First-principles data

amorphous InGaZnO4 (a-InGaZnO4), O atom (neighbours Ga at 1.78 Å (which has 4 O), In at 2.07 Å (6 O), In at 2.36 Å (6 O); 2.98 Å from the defect) at an O vacancy holding two H (charge 0; as two H on metals; the missing O was bonded to 2 In and 1 Zn; nearest metals In at 2.0 Å, In at 2.4 Å, Zn at 3.2 Å, Ga at 3.3 Å and Ga at 3.6 Å) / LAK ΔSCF on r2SCAN geometries (remark: not checked against measurements; a learned potential made the glass) / E_B(O 1s) − ⟨E_B(O 1s, defect-free film)⟩ -0.41 eV
a-SiO2 (4.1 OH/nm²), reaction O-H* + AlEt3 → O-AlEt2* + C2H6 (AlEt3 = triethylaluminium) at a full inhibitor layer of (dimethylamino)trimethylsilane (bound by SiMe3(NMe2) + H* → SiC3H9* + C2H7N; 2.8 per nm²), less one molecule per cell,, 1.45 nm² cell / ωB97M-V//r2SCAN+rVV10 (remark: not checked against measurements; one patch of a glass that a learned potential made; the slab has a lower form) / ΔE‡ relative to the separated reactants -0.41 eV / activation barrier from the adsorbed state 0.74 eV / TS energy on the inhibited surface relative to that on the uninhibited surface, each at its best site 0.47 eV / reaction energy to the adsorbed products, relative to the separated reactants -2.96 eV / overall energy change of reaction from isolated reactants to isolated products -2.63 eV
monoclinic HfO2 (space group P21/c), F on O's site next to interstitial H, charge 0, on the O site with 3 Hf at 2.04 to 2.14 Å / DFT (r2SCAN) / Bader partial charge q on one oxygen atom lying 3.6 Å from the defect center -1.35 e / Bader partial charge q on one oxygen atom lying 4.1 Å from the defect center -1.35 e / Bader partial charge q on one oxygen atom lying 4.4 Å from the defect center -1.34 e / Bader partial charge q on one oxygen atom lying 4.5 Å from the defect center -1.34 e / Bader partial charge q on one hafnium atom lying 4.7 Å from the defect center 2.65 e
CH3C(C)CHC(CH3)CHO adsorbed on Ru(10-11) / optB88-vdW//rev-vdW-DF2 (remark: the same calculation in rev-vdW-DF2 missed its lab check) / formation energy w.r.t. CH4(g) + H2O(g) + H2(g) 4.49 eV